wet-etch step in which H3PO4 in water breaks the Si-N bond of the SiCN cluster model SiF3-NHCH3, associative pathway, 3 additional explicit waters, etchant concentration 1 mol/L by ωB97M-V/SMD//B3LYP-D4 (remark: this method missed its lab check; ωB97M-V's Si-N barriers are far below those from measured etch rates) => gas-phase electronic part of the Gibbs energy barrier at 25 °C 78.5 kJ/mol, continuum solvation part of the Gibbs energy barrier at 25 °C 9.8 kJ/mol, zero-point part of the Gibbs energy barrier at 25 °C -16.1 kJ/mol, thermal enthalpy part of the Gibbs energy barrier at 25 °C 3.6 kJ/mol, entropic (-TΔS) part of the Gibbs energy barrier at 25 °C -11.3 kJ/mol
layer of atomic H on the Si-terminated C49-TiSi2(021) surface, axes a < c < b, 9.8 H atoms/nm² by BEEF-vdW on rescaled rev-vdW-DF2 geometries (remark: the same calculation in rev-vdW-DF2 missed its lab check on pure metals; the real surface would probably be partly covered by its own adatoms) => mean adsorption energy per H atom (H taken from gaseous ½ H2, negative if exothermic) -0.13 eV
InAlP2 (P-4m2) with Sn on 12.5% of the Al sites (1.4×10²¹ cm⁻³), ordered alloy, periodic array of neutral dopants, at the undoped r2SCAN lattice, no spin-orbit coupling by LAK on r²SCAN geometries (remark: not checked against measurements) => share of the conduction band edge on Sn 5.7 %, spin splitting of the conduction band edge (minority minus majority) 0.028 eV
C-type Sc2O3, pair made of a substitutional N impurity at the O site and a substitutional N impurity at the O site, most stable geometry for each charge state by DFT-r2SCAN (remark: not checked against measurements) => transition level above valence band (+2/+1) 1.99 eV, pressure coefficient of the transition level's height above the valence band (+2/+1) -22 meV/GPa, pressure coefficient of the transition level's depth below the conduction band (+2/+1) 30 meV/GPa
gaseous Y(NMe2)3, name: tris(dimethylamido)yttrium by G0W0@ωB97X-D3(BJ)//ωB97X-D3(BJ) (remark: not checked against measurements) => binding energy of occupied level 7 (counted from the highest, with levels of like energy grouped) 13.4 eV, binding energy of occupied level 8 (counted from the highest, with levels of like energy grouped) 14.6 eV, binding energy of occupied level 9 (counted from the highest, with levels of like energy grouped) 15.0 eV, binding energy of occupied level 10 (counted from the highest, with levels of like energy grouped) 15.7 eV, binding energy of occupied level 11 (counted from the highest, with levels of like energy grouped) 19.4 eV, binding energy of occupied level 12 (counted from the highest, with levels of like energy grouped) 22.4 eV
HCl adsorbed on (110)-oriented, Al/Co-terminated CoAl after prior adsorption of 7.7 Cl atoms per nm², in-plane cell area 0.91 nm² by r²SCAN+rVV10//rev-vdW-DF2 (remark: the same calculation in rev-vdW-DF2 missed its lab check on clean surfaces; the slab's lower magnetic state isn't used) => adsorption energy (negative if bound) -0.23 eV, change in adsorption energy from the clean surface (positive if weaker) 0.03 eV
(01-12) InF3 surface, reaction In(THF)* + 3 F* → In vacancy + InF3(THF)(g) at a top In atom (originally bonded to 6 F), surface area of 1.17 nm² per cell by ωB97M-V//r²SCAN+rVV10 (remark: not checked against measurements) => desorption energy of the etch product 4.56 eV
one Sr atom on a free-standing pristine MoS2 monolayer with the trigonal prismatic 1H structure by RPBE on r²SCAN+rVV10 geometries (remark: not checked against measurements; assumes that the spin changes freely) => barrier to pass through the sheet from its deepest site 7.10 eV